{"formula": "Fe2Ni3Ir2", "sg": "C2/m", "xc": "r2SCAN", "modulus of rigidity (G) [GPa]": 99.7, "Young's modulus E [GPa]": 262, "Poisson's ratio ν": 0.31, "D_calc [g/cm^3]": 13.1, "bulk modulus [GPa]": 235, "universal anisotropy index A^U": 0.90}
{"formula": "Zn5SeS4", "sg": "#156", "xc": "r2SCAN", "modulus of rigidity (G) [GPa]": 33.9, "Young's modulus E [GPa]": 88.3, "Poisson's ratio ν": 0.30, "D_calc [g/cm^3]": 4.39, "bulk modulus [GPa]": 75.0, "universal anisotropy index A^U": 0.22}
{"formula": "YZrSb", "sg": "P4/nmm", "xc": "r2SCAN+rVV10", "modulus of rigidity (G) [GPa]": 44.4, "Young's modulus E [GPa]": 114, "Poisson's ratio ν": 0.29, "D_calc [g/cm^3]": 6.61, "bulk modulus [GPa]": 89.0, "universal anisotropy index A^U": 0.96}
{"formula": "BaMgPdZn", "sg": "#160", "xc": "r2SCAN", "modulus of rigidity (G) [GPa]": 14.1, "Young's modulus E [GPa]": 38.0, "Poisson's ratio ν": 0.34, "D_calc [g/cm^3]": 5.22, "bulk modulus [GPa]": 39.6, "universal anisotropy index A^U": 1.4}
{"formula": "Y5Ru4Rh", "sg": "#123", "xc": "r2SCAN", "modulus of rigidity (G) [GPa]": 49.8, "Young's modulus E [GPa]": 131, "Poisson's ratio ν": 0.32, "D_calc [g/cm^3]": 8.07, "bulk modulus [GPa]": 119, "universal anisotropy index A^U": 0.44}
{"formula": "Cu3VTeS3", "sg": "#160", "xc": "r2SCAN", "modulus of rigidity (G) [GPa]": 27.3, "Young's modulus E [GPa]": 68.1, "Poisson's ratio ν": 0.25, "D_calc [g/cm^3]": 4.64, "bulk modulus [GPa]": 44.9, "universal anisotropy index A^U": 0.20}
{"formula": "LaMg11Rh", "sg": "#12", "xc": "r2SCAN", "modulus of rigidity (G) [GPa]": 25.4, "Young's modulus E [GPa]": 64.4, "Poisson's ratio ν": 0.27, "D_calc [g/cm^3]": 2.88, "bulk modulus [GPa]": 46.1, "universal anisotropy index A^U": 0.81}
{"formula": "SrCa2TeO6", "sg": "#14", "xc": "r2SCAN", "modulus of rigidity (G) [GPa]": 60.4, "Young's modulus E [GPa]": 153, "Poisson's ratio ν": 0.26, "D_calc [g/cm^3]": 4.69, "bulk modulus [GPa]": 107, "universal anisotropy index A^U": 0.21}